Computed values

Q: What does DFT (LDA) give for zinc-blende cadmium selenide (uniaxial [110] strain of +3%, laterally clamped)?
A: The softest optical mode frequency at q = 0 (negative if unstable) is 166.6 cm^-1.

Q: What does r2SCAN+SOC give for KLiAg3NBr2 (R3m) (remark: doubtful: it includes the strain energy of another functional's geometry)?
A: The alloy formation enthalpy from the R-3m parent compounds KLi4NBr2 and KAg4NBr2 is 18.4 meV/atom.

Q: What does HSE12s give for LaNiRuSn2 (I-4m2)?
A: The softest optical mode frequency at q = 0 (negative if unstable) is 84.94 cm^-1.

Task: estimate the PBEsol+D3(BJ) result for HgGaAlTeS2Se (P1).
Answer: formation energy per atom -0.69 eV/atom

Task: estimate the WC result for YCu4Ag (F-43m).
Answer: average volume per atom 14.5 Å³ per atom

Task: estimate the DFT-HSE06 result for MoRu2IrAl2 (I4mm).
Answer: formation energy per atom -0.72 eV/atom

Task: estimate the DFT-PBEsol result for RbKAuP (P2_1/m).
Answer: electron effective mass m* 0.29 m_0

Task: estimate the DFT-HSE06 result for lithium tetraiodoaluminate (I-4) (-1.5% (100) biaxial strain, out-of-plane dimension fixed).
Answer: softest optical mode frequency at q = 0 (negative if unstable) 26.57 cm^-1

Task: estimate the DFT-r2SCAN result for Li3CeBi2 (P-3m1) (biaxial ε∥ = +1.5%, (10-10) plane) (remark: without LO-TO splitting).
Answer: maximum zone-center phonon frequency (no LO-TO splitting) 350 cm^-1

Q: What does DFT-r2SCAN give for VNi (P2_1/m) (ε_[010] = +1.6%, uniaxial)?
A: The average volume per atom is 11.7 Å³ per atom.

Task: estimate the DFT-r2SCAN result for SrCu2Ge (R-3m).
Answer: resistivity–mean free path product in the basal plane 13.76 10⁻¹⁶ Ω m² and ρλ along the c-axis 30.24 10⁻¹⁶ Ω m²

Q: What does RS-DDH give for HfSe2IBr (C2)?
A: The calculated bandgap energy is 2.34 eV.

Task: estimate the DFT-r2SCAN result for AgAl4 (R-3m) (ε_[11-20] = +2%, uniaxial).
Answer: softest optical mode frequency at q = 0 (negative if unstable) 74.86 cm^-1

Task: estimate the HISS result for ScRuGe (P-62m).
Answer: density of states within about 0.2 eV of the Fermi energy 0.103 states/eV per atom

Task: estimate the DFT-r2SCAN result for Ta2WSiC4 (P3m1) (-1.6% biaxial strain in the (0001) plane).
Answer: softest optical mode frequency at q = 0 (negative if unstable) 56.80 cm^-1

Task: estimate the optPBE-vdW result for MgScHf (P3m1).
Answer: formation energy per atom 0.03 eV/atom